Calculated properties

Cl/Si0.5Ge0.5(100)-p(2×2) (buckled dimers) at 4.9 Cl nm⁻², from the clean surface, simulation cell with a 1.23 nm² cross-section parallel to the surface / r2SCAN+rVV10 (remark: one random arrangement of the alloy) / q_Ge from Bader analysis before modification, averaged over surface Ge that will bond to 1 added Cl: 0.03 e / mean QTAIM (Bader) atomic charge of surface Ge in the modified surface, 1 added Cl attached: 0.35 e / mean length of the intact back bonds to Ge, Si before the modification (surface Ge bonded to 1 Cl of the added atoms): 2.488 Å / mean length of the intact back bonds to Ge, Si after the modification (surface Ge bonded to 1 Cl of the added atoms): 2.442 Å
Nb2N in P-31m, No. 162, interstitial cadmium (Cd_i) diffusion / PBEsol on r2SCAN geometries (remark: not checked against measurements) / migration energy in the (001) plane: 1.39 eV / upper bound on the migration barrier for three-dimensional diffusion: 3.13 eV / transition-state solution energy of Cd, highest saddle, vs. elemental bulk Cd: 8.81 eV
surface step Ir(hfac)* + H* → Ir* + Hhfac* on Ir(111), Hhfac: hexafluoroacetylacetone (enol), hfac: hexafluoroacetylacetonate / r2SCAN+rVV10//rev-vdW-DF2 (remark: the same calculation in rev-vdW-DF2 missed its lab check; only an estimate, as no saddle converged) / activation barrier with respect to the separately adsorbed reactants: 1.08 eV
a-GaZnO (Ga:Zn = 1:1), 9 non-hydroxyl O atoms (those within 4 Å of the defect) at interstitial H (charge -1; as a hydroxyl; nearest metals Zn at 2.4 Å, Zn at 2.4 Å, Zn at 2.6 Å, Zn at 2.7 Å and Zn at 3.2 Å) / r2SCAN (remark: not checked against measurements; a learned potential made the glass; metals trap two of the electrons; includes a lasting rearrangement of the glass; without the cell's charged background, about 0.2 eV higher per unit of positive charge) / average initial-state O 1s core-level binding energy shift relative to the same atoms in the defect-free structure: 0.12 eV
an O vacancy with added F near the interface of amorphous HfO2 on monolayer WS2, 1.1 Å into the amorphous HfO2 from interface 1 / r2SCAN+rVV10 (remark: one site in one model; shallow levels aren't counted) / equilibrium defect charge for any Fermi-level position within the band gap of monolayer WS2: 1 e
a-In–Ga–Zn–O with cation ratio In:Ga:Zn = 10:1:1, Ga atom (bonded to 5 O; 2.29 Å from the defect) at interstitial H (charge -1; as H on metal; nearest metals In at 1.8 Å, Ga at 2.3 Å, In at 2.9 Å, In at 2.9 Å and In at 3.7 Å) / r2SCAN (remark: such values missed their lab check; a learned potential made the glass; usually not the lowest form at this charge; the sign means little, as η is near 1) / ⁷¹Ga C_Q: 17.5 MHz / electric field gradient asymmetry parameter: 0.93
attack by two HF(aq) on the SiN_x model cluster Si(NH2)F2-N(SiH3)2 with rupture of the Si–N bond, extra explicit H2O: 3, etchant: 1 mol/L, preassociated, mechanism: associative / LC-ωPBE-D3(BJ)/SMD//B3LYP-D4 (remark: this method missed its lab check; no saddle was found, so a constrained structure stands in for it) / first transition-state free energy referenced to the reactants at infinite separation (silicon–fluorine bond formation, 25 °C): 39.7 kJ/mol
aqueous-phase reaction between NH2OH and SiH3(GeH3) forming SiH2(GeH3)(ONH2) and H2, solutes in molecular (undissociated) form, 1 M in pure water, implicit solvation only / DLPNO-CCSD(T)/CBS//B3LYP-D4 plus ωB97M-V/SMD solvation (remark: checked against only a few measurements) / ΔG of reaction (25 °C): -41.2 kJ/mol